clean RuAl(110), surface Al atom (bonded to 6 Ru and 3 Al, and to O of the adsorbate; level with the adsorbate-free surface's top heavy atom) beside adsorbed atomic O, adsorption density 1.00 nm⁻² | RPBE ΔSCF on r²SCAN+rVV10 geometries (remark: its lab check passed, but had no case like this) | EB(Al 2p3/2) − EB(substrate Al 2p3/2): 0.37 eV
zinc-blende Si0.5Ge0.5, cadmium substituting for silicon, ordered compound, not a random alloy, M_tot(q = -1) = 1 μB, M_tot(q = -2) = 0 μB | HSE06 + one-dimensional multiphonon theory (remark: from an extrapolated curve; other routes probably dominate; such values missed their lab check badly, and real capture can be far faster) | direct nonradiative multiphonon hole capture cross section at T = 450 K, initial charge state -2: 6.6e-22 cm² | nonradiative hole capture coefficient at room temperature, direct multiphonon emission, for a centre initially in charge state -2: 2.8e-16 cm³/s | thermal activation energy of σp near 300 K, hole capture by the defect in charge state -2: 0.21 eV
pristine W(110), Ru atom (bonded to 6 C, and to 3 W of the surface) of intact adsorbed RuCp2, adsorption density 0.88 nm⁻² | r²SCAN ΔSCF on r²SCAN+rVV10 geometries (remark: not checked against measurements; partly dissociated, with a bond stretched by over 18%; less sure for a transition metal in a compound) | core-level Ru 3d5/2 binding-energy shift (relative to Ru bonded to 10 C in gaseous RuCp2, after adding the adsorbate-free surface's work function): -0.86 eV | initial-state part of the Ru 3d5/2 shift (relative to Ru bonded to 10 C in gaseous RuCp2, after adding the adsorbate-free surface's work function): 2.10 eV | final-state (screening) part of the Ru 3d5/2 shift (relative to Ru bonded to 10 C in gaseous RuCp2, after adding the adsorbate-free surface's work function): -2.96 eV
Ga(NH3) + H⁺ + 2e⁻ channel in the electron ionization of gas-phase GaH(NH3) | CCSD(T)//ωB97X-D3(BJ) (remark: not checked against measurements) | thermodynamic energy threshold E_thr at 0 K: 16.45 eV